compound & system & method & remark & result \\
\hline
a free-standing (100) film of 6 cation layers cut from polar orthorhombic (Pca21) Hf0.5Zr0.5O2 & polar axis c, Hf and Zr in alternate planes, at +3% biaxial strain, bare & r2SCAN+rVV10 & not checked against measurements; it may have no barrier to the lower form; only metastable; the k-mesh can miss a band edge & bulk-based EA of the positively polarized surface 3.98 eV; electron affinity from the bulk CBM at the negative polar surface 3.50 eV \\
polar o-HfO$_{2}$ (110) (bulk Pmn2_1, free-standing slab, 5 cation layers) & indexed with a = 3.4 Å, b = 5.1 Å, c = 3.8 Å, 2 × (O → NH) per 47 Å² on each surface & r2SCAN+rVV10 & not checked against measurements; sensitive to the arrangement of H; the k-mesh can miss a band edge & average bulk-based EA of the two surfaces 1.96 eV \\
free-standing (111) slab of monoclinic (P21/c) ZrO$_{2}$ with 5 cation layers & replacement of 3 O by 2 N at an areal density of 1 per 49 Å² on each face & r2SCAN+rVV10 & not checked against measurements; the k-mesh can miss a band edge & average bulk-based EA of the two surfaces 2.45 eV \\